DFT results

r2SCAN on r2SCAN+rVV10 geometries run on Y in place of Zr paired with a vacancy of O at the 180° domain wall on (010) in polar orthorhombic (Pca21) ZrO2, with the tetragonal pattern reversed and the polar layers in register, which is locally Pbca, charge +1, defect at (0, 0, 0) and (0.25, -0.25, -0.25) of the non-polar parent's cell, 3-fold O site, one defect per 54 Å² of wall, wall moving with oxygen crossing the cation plane (remark: not checked against measurements) finished: total barrier to moving the same area of domain wall with no defect present = 0.688 eV
B2GP-PLYP-D3(BJ)//ωB97X-D3(BJ) run on gas-phase dissociative electron attachment e⁻ + Ir(CO)(NH3) → Ir(NH3)⁻ (as loosely held pieces) + CO (remark: not checked against measurements) finished: thermochemical onset at 0 K = 2.95 eV
HSE06 ΔSCF on r2SCAN+rVV10 geometries run on OH-terminated amorphous HfO2 (6.7 OH nm⁻²), C atom (bonded to 3 F and C; C-F 1.33 to 1.35 Å, C-C 1.54 Å) of intact adsorbed hexafluoroacetylacetone (enol), adsorbate coverage of 0.84 per nm² (remark: its lab check passed, but had no case like this; one small patch, and a learned potential made the glass; at best metastable, as a reacted form is lower; a bond of the surface opens) finished: C 1s XPS binding energy referred to the vacuum level of the surface before adsorption and calibrated to a single measured peak = 297.41 eV
r2SCAN-D4//ωB97X-D3(BJ) run on gas-phase dissociative ionization e⁻ + SiH2(OEt)2 → SiH2(OEt)⁺ + OEt + 2 e⁻ (remark: not checked against measurements; a structure keeps a stray imaginary mode) finished: thermochemical onset at 0 K = 11.69 eV
hybrid DFT (HSE06) run on C (carbon) (#227), O_i defect, lowest-energy configuration for each charge state finished: algebraically smallest eigenvalue of P_ij, the elastic dipole tensor, in the 0 charge state (positive if the crystal expands) = 7.1 eV, median of the three elastic dipole tensor eigenvalues for the defect with charge 0 (positive when the crystal tends to expand) = 10.3 eV, largest principal value of the elastic dipole tensor in charge state 0 (positive for lattice expansion) = 67.3 eV
DFT (r2SCAN) run on a-InGaZnO4 at a low density of 5.53 g/cm³, O atom (bonded to 1 In and 2 Zn at 1.87 to 2.08 Å), undefected host, quenched structure no. 8 (remark: such values missed their lab check; a learned potential made the glass) finished: C_Q (e²qQ/h) of ¹⁷O = 4.40 MHz, asymmetry parameter of the nuclear quadrupole interaction = 0.56
r2SCAN+rVV10 run on NO adsorbed on bare RuAl(110), coverage 1.00 per nm², reacted: split into N (on Al and Ru) and O (on Al and Ru), 1 N-O bond opened (remark: this method missed its lab check; other products may be lower) finished: reactive chemisorption energy, gas-phase reference (negative = exothermic) = -5.08 eV
CCSD(T)//ωB97X-D3(BJ) run on the gas-phase dissociative electron attachment e⁻ + ZrCl2(OMe) → ZrCl2 + OCH3⁻ (remark: not checked against measurements) finished: thermochemical onset at 0 K = 3.87 eV
CCSD(T)//ωB97X-D3(BJ) run on gas-phase dissociation GaCl2(OMe) → GaCl(OMe) + Cl (remark: not checked against measurements) finished: BDE at 0 K = 4.26 eV
HSE06-D3(BJ)//r2SCAN+rVV10 run on amorphous SiO2 surface with an OH density of 4.1 nm⁻², reaction O-H* + (O)2ZrCl2* → (O)3ZrCl* + HCl (later ligand exchange; following O-H* + ZrCl4 → O-ZrCl3* + HCl and then O-H* + O-ZrCl3* → (O)2ZrCl2* + HCl; the grafted Zr is bonded to two O and one OH of the surface), surface cell area 1.45 nm² (remark: r2SCAN+rVV10 missed its lab check on barriers; one patch of a glass that a learned potential made) finished: activation energy E_a = 0.99 eV, reverse barrier from the adsorbed products = 0.26 eV, overall kinetic barrier for reaction and desorption (largest cumulative climb between any state and a later one) = 1.29 eV
DFT (PBEsol) run on adsorbed bismuth cluster of 5 atoms on clean distorted cubic TaN(100), best structure from the search, no reaction with the substrate (remark: the same calculation in r2SCAN+rVV10 missed its lab check; a larger cell may hold a lower, longer shape; a soft, vacancy-free slab, unlike the real crystal) finished: −E_form per atom of the adsorbed cluster, relative to isolated adatoms (positive = stable) = 0.30 eV, detachment energy of one atom to an isolated adatom = 0.06 eV, E_b/n relative to isolated gas-phase atoms (positive = bound) = 3.27 eV, E_3 + E_2 − E_N (adsorbed clusters, N the total number of atoms) = 0.10 eV
HSE06-D3(BJ)//r2SCAN+rVV10 with a ωB97M-V cluster correction run on H-covered Si(001)-2×1, reaction SiH3(g) + H* → SiH4(g) (abstraction by a radical) at a surface Ge atom next to Ge, surface cell area 2.36 nm² (remark: r2SCAN+rVV10 missed its lab check on barriers) finished: barrier height referenced to the adsorbed state = 0.35 eV, saddle-point energy relative to the separated reactants = 0.05 eV, reverse barrier from the adsorbed products = 1.26 eV, overall kinetic barrier for reaction and desorption (largest cumulative climb between any state and a later one) = 0.35 eV
LAK run on NiSi (nickel monosilicide) (#59), axes labelled so that a is shorter than b (remark: not checked against measurements) finished: total Fermi surface area, summed over both spins = 22.0 Å⁻², average Fermi velocity = 7.09 ×10⁵ m/s, N(E_F) = 0.247 states/(eV atom)
LDA on r2SCAN+rVV10 geometries run on Rh(111)/wz-AlN(0001)/Rh(111) heterostructure under short-circuit conditions, idealized single-domain stack with sharp interfaces, film of 8 cation planes, its in-plane lattice imposed on cubic close-packed Rh (remark: the same calculation in HSE06 missed its lab check) finished: E_C − E_F at the interface that the polarisation points away from = 2.96 eV, Schottky barrier for electrons Φ_Bn (P toward the contact) = 2.89 eV, hole barrier height for polarization directed away from the interface = 1.36 eV, hole injection barrier at the electrode to which the polarization points = 1.43 eV
hybrid DFT (HSE06) run on β-silicon nitride, Hg_Si defect, lowest-energy configuration for each charge state (remark: the supercell may bias an open shell's anisotropy; not checked against measurements) finished: dΔE_f/dε for (001) in-plane biaxial strain (positive in tension), q = -1, ε_F = 0 at the VBM = -341 meV/%, dE_f/dε for uniaxial stress ∥ [100] (ε > 0 in tension, q = -1, E_F = E_VBM, min. over orientations) = -173 meV/%, formation energy change per unit tensile strain under [100] uniaxial stress, highest value over orientations, q = -1, E_F at the valence band maximum = -23 meV/%
r2SCAN ΔSCF on r2SCAN+rVV10 geometries run on Ru(0001), with a quarter layer of O in hcp hollows (2×2), C atom (bonded to 2 H and O, and to Ru of the surface) of intact adsorbed HCHO, coverage 0.99 per nm² finished: E_B(C 1s) (E_F = 0, calibrated to one experimental line) = 283.98 eV